Computed values

| crystal | symmetry | case | method | remark | result |
|---|---|---|---|---|---|
| gaseous ReF4⁺ | - | triplet, cation of: rhenium tetrafluoride | PBE0-D3(BJ)//ωB97X-D3(BJ) | the singlet is spin-contaminated, so the true gap is probably about twice this | electronic energy of the singlet state with respect to the triplet state 0.34 eV |
| low-density a-InGaZnO4 (ρ = 5.53 g/cm³) | - | O atom (bonded to 3 In; 2.89 Å from the defect) at an O vacancy (charge +2; the missing O was bonded to 3 In and 1 Ga; nearest metals Ga at 2.1 Å, In at 2.3 Å, In at 2.6 Å, In at 2.6 Å and Ga at 3.3 Å) | r2SCAN | such values missed their lab check; a learned potential made the glass; includes a lasting rearrangement of the glass | nuclear quadrupole coupling constant C_Q of ¹⁷O 2.73 MHz; ηQ 0.14 |
| Cr3Si-type trimolybdenum silicide | - | - | PBEsol | not checked against measurements | ρ₀λ product (constant mean free path approximation) 9.61 ×10⁻¹⁶ Ω m² |
| reaction Rh(acac)(cod)(g) + 3/4 CH3CH2OH(g) → Rh(s) + 7/4 CH2CO(g) + 5 C2H4(g) + CO(g) | - | acac: acetylacetonate, cod: 1,5-cyclooctadiene | rev-vdW-DF2 | this method missed its lab check, putting depositions too far uphill | ΔE_elec of reaction 6.49 eV; reaction free energy ΔG(T = 200 °C, pi = 1 bar for each gas) 0.85 eV; reaction free energy ΔG(T = 300 °C, pi = 1 bar for each gas) -0.19 eV; reaction free energy ΔG(T = 400 °C, pi = 1 bar for each gas) -1.22 eV |
| hydroxyl-terminated α-Al2O3(0001) (bridging OH, 15.3 nm⁻²) | - | ordered monolayer of the aminosilane C12H29NSi (O-H* + R-SiMe2(NMe2) → O-SiMe2R* + HNMe2, R = octyl), 2.56 × 10¹⁴ molecules/cm², 2 per cell | rev-vdW-DF2 | this kind of calculation missed its lab check; such tilts were far too large | avg. tail tilt vs. surface normal 36 ° |
| Ru (ruthenium) | P63/mmc | free-standing (0001) nanofilm (thickness 1.71 nm), 8-atomic-layer slab, ordered H adsorption on the top side at a coverage of 7.9 × 10¹⁴ atoms/cm², conduction along [1-100] at 300 K | RPBE on rescaled r²SCAN geometries | not checked against measurements | ballistic conductance per unit width at E − EF = -0.2 eV 30.6 G₀/nm; ballistic conductance per unit width at E − EF = -0.1 eV 30.7 G₀/nm; ballistic conductance per unit width at E − EF = +0.1 eV 31.0 G₀/nm; ballistic conductance per unit width at E − EF = +0.2 eV 33.1 G₀/nm |
| ZnO, layered hexagonal, buckling suppressed by constraint, Cd dopant on 50% of cation sites | - | fully relaxed, single Zn24Cd24O48 SQS | r2SCAN | not checked against measurements | relative energy (wurtzite phase = 0) 68.1 meV per formula unit |
| single H-for-Ni substitution 1.7 Å under the mixed Ni–Si termination of NiSi(111) | - | axes b < a < c, H sits at the side of the vacancy, whose formation is included | r²SCAN+rVV10 on rescaled rev-vdW-DF2 geometries | the same calculation in rev-vdW-DF2 missed its lab check on pure metals | substitution energy (H taken from gaseous ½ H2, Ni returned to ferromagnetic solid Ni) 1.86 eV; energy of the impurity at this site relative to the same kind of site 4.0 Å deep (negative means more stable here) -0.65 eV |
| monoclinic HfO2 | P21/c | Rh on Hf's site, net spin 0 μB at charge -1 and 1 μB at charge -2 | HISS | this method missed its lab check | (-/2-) double acceptor level above the valence band 4.66 eV; (-/2-) double acceptor level below the conduction band 1.92 eV |
| H2 adsorbed on Si-terminated tetragonal MoSi2(112) precovered with 3.2 CH per nm² | - | supercell area of 1.24 nm² | rev-vdW-DF2 | - | q_Bader(ads) -0.01 e; ΔΦ (after minus before adsorption) 0.00 eV; harmonic ν_max of the adsorbate 4248 cm^-1 |
| RuH2(ads) on RuAl(100) with Al termination | - | - | rev-vdW-DF2 | - | q_Bader(ads) -2.28 e; work function change upon adsorption at one adsorbate per 1.07 nm² 0.44 eV; harmonic ν_max of the adsorbate 1640 cm^-1 |
| quartz (silica) | P3221 | defect pair of a substitutional S impurity at the O site and a substitutional Al impurity at the Si site (SO–AlSi), charge +1, atom: Al with 4 O at 1.68 to 1.96 Å, part of the defect | HSE06 ΔSCF on r²SCAN geometries | such values missed their lab check, which had only other elements | Al 2p core-level binding energy shift relative to substitutional Al on the Si site in charge state -1 3.86 eV |
| pristine W(110) | - | phenol adsorbed, surface cell area 1.13 nm² | r²SCAN+rVV10 | - | energy of molecular adsorption, with negative values meaning bound -3.15 eV |
| anatase polymorph of TiO2 | - | (100) film coherently strained by +3% in plane, Imma space group | LDA | not checked against measurements | total-energy difference (strained minus stress-free cell) 54.1 meV per formula unit; average in-plane normal stress (positive in tension) 8.1 GPa |
| gas-phase reaction TiCp(NMe2)3 + H2O → TiCp(NMe2)2(OH) + HNMe2 | - | - | transition-state theory on PBE0-D3(BJ) | not checked against measurements; the barrier from the reactants' complex may be much higher | base-10 logarithm of the per-molecule reaction rate in s⁻¹ at 200 °C and p(co-reactant) = 100 Pa -1.7; base-10 logarithm of the per-molecule reaction rate in s⁻¹ at 300 °C and p(co-reactant) = 100 Pa -1.2; base-10 logarithm of the per-molecule reaction rate in s⁻¹ at 400 °C and p(co-reactant) = 100 Pa -0.8 |
| gas-phase reaction cyclo[CH2CHCHCH2CHCHCHCH] → cyclo[CHCHCHCHCHCHCHCH] + H2 | - | - | PBE0-D3(BJ) | the same calculation in ωB97M-V missed its lab check on main-group barriers | enthalpy barrier at 298 K for one step 280.0 kJ mol⁻¹; activation entropy at 298 K and 1 bar (one step) 0 J/(mol K) |
| gas-phase dissociation InMe(NH2)2⁻ → In(NH2)2⁻ + CH3 | - | - | ωB97M-V//ωB97X-D3(BJ) | not checked against measurements | dissociation energy D_0 1.24 eV |
| gas-phase reaction Te(iPr)2 + H2O → Te(iPr)(OH) + C3H8 | - | - | transition-state theory on ωB97M-V//PBE0-D3(BJ) | not checked against measurements; the barrier from the reactants' complex may be much higher | base-10 logarithm of the per-molecule reaction rate in s⁻¹ at 200 °C and p(co-reactant) = 100 Pa -24.5; base-10 logarithm of the per-molecule reaction rate in s⁻¹ at 300 °C and p(co-reactant) = 100 Pa -19.8; base-10 logarithm of the per-molecule reaction rate in s⁻¹ at 400 °C and p(co-reactant) = 100 Pa -16.4 |
| pristine Cu(111) | - | HfCl4 adsorbed on a full inhibitor layer of pivalic acid (bound by tBuCOOH → C5H9O2* + ½ H2; 3.4 per nm²), surface cell area 1.48 nm² | r²SCAN+rVV10 | not checked against measurements | energy of molecular adsorption, with negative values meaning bound -0.35 eV |
| polar orthorhombic Hf0.25Zr0.75O2 (S.G. 29, Pca21), 3.12% O site vacancies, uncompensated | - | unstressed, a single quasi-random Zr24Hf8O62 supercell, uniform P reversal in which polar and spacer layers trade places | LDA | not checked against measurements; an electronic state is unsure | E_reversed − E_initial (dopants fixed in place) 11.5 meV per formula unit; spontaneous polarization Ps (half the switched charge along c) 58.0 μC/cm2 |
| single N-for-O substitution in an amorphous oxide with cation composition In:Ga:Zn = 1:1:2 | - | EF = EC, relative to ½N2 and ½O2, O site bonded in the pristine host to Zn at 1.96, 1.97 and 2.12 Å and In at 2.17 Å | r2SCAN | a learned potential made the glass; not checked against measurements, and a related check on crystals missed; one site in one model; the holes would rather be in the valence band | formation energy in charge state +1 5.85 eV |
| amorphous 5:1:6 indium-gallium-zinc oxide | - | In atom (with a share of the trapped electrons; neighbours O at 2.18, 2.22, 2.24 and 2.34 Å; nearest metal Zn at 2.73 Å; 2.71 Å from the defect) at interstitial H (charge -1; as a hydroxyl; nearest metals Zn at 2.3 Å, Zn at 2.4 Å, In at 2.7 Å, In at 2.7 Å and In at 3.1 Å) | HSE06 on r²SCAN geometries | such values missed their lab check, which had only other elements; a learned potential made the glass; metals trap two of the electrons, and in HSE06 such forms are almost never as stable as charge +1; includes a lasting rearrangement of the glass; the sign means little, as η is near 1 | ¹¹⁵In C_Q 331 MHz; ηQ 0.96 |
| isolated system of one neutral nickel atom and one neutral thallium atom | - | lowest electronic state found, unrestricted calculation | scalar-relativistic Hartree-Fock | unlike r2SCAN's | net number of unpaired spins at a separation of 1.8 Å 3; net number of unpaired spins at a separation of 2 Å 3; net number of unpaired spins at a separation of 2.2 Å 3 |
| Si(100)-(2×1), with one H on each dimer atom | - | band of the bend of SiH bonded to three Si (2 modes per cell) at the reacting site before the step Si-H* + AlMe3 → Si-AlMe2* + CH4, 1.2 nm² cell | rev-vdW-DF2 | - | harmonic band position averaged over modes with intensities as weights 592 cm^-1 |
| gaseous bis(bis(trimethylsilyl)amido)germanium (Ge(hmds)2) | - | Si atom (bonded to N and 3 C; one of 4 alike), isolated molecular species | r²SCAN+rVV10 | - | Si–N bond length 1.75 Å; shortest Si–C bond 1.87 Å; longest Si–C bond 1.88 Å |
| one Pt atom on free-standing monolayer GaSe with one Se vacancy in the upper face | - | - | HSE06+rVV10 on r²SCAN+rVV10 geometries | the same calculation in r2SCAN+rVV10 missed its lab check; the path crosses beside the opening | relative energy of the permeation transition state (reference: isolated atom) -3.50 eV |
| CHC adsorbed on Co/Si-terminated CoSi(100) | - | - | rev-vdW-DF2 | - | q_Bader(ads) -0.98 e; work function change upon adsorption at one adsorbate per 1.17 nm² -0.11 eV; harmonic ν_max of the adsorbate 3197 cm^-1 |
| CsCl-type MgRh | - | - | r²SCAN with spin–orbit coupling + Boltzmann transport | the same calculation in r2SCAN missed its lab check | EMFP at 295 K (ρλ product / phonon-limited resistivity) 17.7 nm; current-weighted electron mean free path at 295 K 18.2 nm |
| gaseous Al(iBu)Cl2 | - | name: dichloro(isobutyl)aluminium | ωB97M-V//ωB97X-D3(BJ) | not checked against measurements | electron affinity (adiabatic) 0.73 eV; anion VDE 1.80 eV |
| F-decorated O vacancy near the interface of amorphous SiO2 on amorphous InGaZnO4 | - | 2.2 Å from interface 1 on the amorphous InGaZnO4 side | HSE06 | one site in one model; shallow levels aren't counted | equilibrium charge state over the entire bandgap of amorphous InGaZnO4 1 e |
| Si4O5N2 (amorphous) | - | reaction Si-N + NH3 → Si-NH2 + H-N of one molecule with one Si-N bond, single representative site, d(Si–N) = 1.76 Å, attacked Si coordination: 3 O + 1 N, leaving N coordination: 3 Si, ∠Si–N–Si = 111° and 119° to the breaking bond | PBE0-D3(BJ) on r²SCAN+rVV10 geometries | a learned potential made the glass | calculated Γ-point band gap of the cell before the molecule is introduced 5.80 eV; calculated Γ-point band gap of the supercell in the pre-reaction complex 5.85 eV; calculated zone-centre energy gap of the cell at the product geometry 5.73 eV |
| gaseous TiBr | - | name: titanium monobromide | binary-encounter-Bethe (BEB) theory on Hartree-Fock orbitals with an ωB97M-V threshold | not checked against measurements; Hartree-Fock's electronic state may differ from DFT's | maximum of the total ionization cross section σ_ion(E) for electron collisions 8.68 Å²; E(σ_max) for electron-impact ionization 56 eV |